DFT results

VW₃S₇Se (space group P3m1) by rev-vdW-DF2 => ΔEf -0.93 eV per atom
AlLuP₂ (space group P3m1) by PBEsol => ΔEf -0.68 eV per atom
Al₂LuLaO₆ (space group Fm-3m) by r2SCAN => ΔEf -3.56 eV per atom
LaNi2Si2 (space group I4/mmm) by rev-vdW-DF2 => ΔEf -0.79 eV per atom
Sn3SiC4 (space group P-43m) by SCAN (remark: doubtful: it includes the strain energy of another functional's geometry) => ΔEf 0.58 eV per atom
NiLuGe₂ (space group Immm) by PBE => ΔEf -0.65 eV per atom
TaWCSi (space group R3m) by PET-OMat-S (machine-learned potential) => ΔEf -0.13 eV per atom
GaIn₃Te₄ (space group P3m1) by MACE-MPA-0+D3(BJ) (machine-learned potential) => ΔEf -0.28 eV per atom
ZnGeS2 (space group R-3m) by PET-OMat-S (machine-learned potential) => ΔEf -0.35 eV per atom
HfSSe (space group P3m1) by PBE+D3(BJ) => ΔEf -1.52 eV per atom
WHg₂O₄ (space group C2/c) by r2SCAN+rVV10 => ΔEf -1.51 eV per atom [observed: WHg2O4 (phase not stated): formation enthalpy -958 kJ/mol (298 K)]
AgSbSe₂ (space group P4/mmm) by LDA => ΔEf -0.10 eV per atom [observed: AgSbSe2 (Fm-3m): formation enthalpy -91 kJ/mol (298 K, EMF)]
GaAl5P6 (space group Cm) by PBE => ΔEf -0.59 eV per atom
GePb2C2Sn (space group P3m1) by revPBE (remark: doubtful: it includes the strain energy of another functional's geometry) => ΔEf 0.99 eV per atom
HfNbO4 (space group P-4m2) by PBEsol (remark: doubtful: it includes the strain energy of another functional's geometry) => ΔEf -3.16 eV per atom
ZrSi₅Ge₆ (space group P3m1) by r2SCAN (remark: doubtful: it includes the strain energy of another functional's geometry) => ΔEf 0.09 eV per atom
ZrHf3Si8 (space group C222) by PBE (remark: doubtful: it includes the strain energy of another functional's geometry) => ΔEf -0.53 eV per atom
Zn₂CaS₂Te (space group Imm2) by r2SCAN+D3(BJ) (remark: doubtful: it includes the strain energy of another functional's geometry) => ΔEf -1.12 eV per atom
Cd₂Co₉Gd (space group R-3m) by PBE+U => ΔEf 0.04 eV per atom
Al₂Ca (space group P6/mmm), starting from the P-3m1 structure by r2SCAN => ΔEf -0.28 eV per atom [observed: Al2Ca (Fd-3m): formation enthalpy -100 kJ/mol]
Nb₃TaAs₂N₂ (space group Pmm2) by rSCAN (remark: doubtful: it includes the strain energy of another functional's geometry) => ΔEf -0.73 eV per atom
AlPt₂O₄ (space group Fd-3m) by PBE => ΔEf -0.67 eV per atom
TiHfPb₂O₆ (space group Fm-3m) by PBEsol => ΔEf -2.52 eV per atom
Nb₂Co₂O₇ (space group C2/c) by PBE+U => ΔEf -2.38 eV per atom
MgZnSi2O6 (space group R3) by PBEsol (remark: doubtful: it includes the strain energy of another functional's geometry) => ΔEf -2.57 eV per atom
SnPbPF (space group Amm2) by LDA => ΔEf -0.63 eV per atom
Cr₁₇Pr₂B₃ (space group R-3m) by PBE => ΔEf 0.18 eV per atom
W3TiSi5 (space group Cm) by r2SCAN+rVV10 (remark: doubtful: it includes the strain energy of another functional's geometry) => ΔEf -0.28 eV per atom
Nb₂TaP₃ (space group Cc) by r2SCAN+rVV10 (remark: doubtful: it includes the strain energy of another functional's geometry) => ΔEf -1.09 eV per atom
Nb₂LiRbO₆ (space group R3) by MACE-MPA-0 (machine-learned potential) => ΔEf -2.59 eV per atom
Rb2LaLuS4 (space group C2/m) by MACE-MPA-0 (machine-learned potential) => ΔEf -1.86 eV per atom
NbRuO₄ (space group Cmmm) by SevenNet-l3i5 (machine-learned potential) => ΔEf -1.76 eV per atom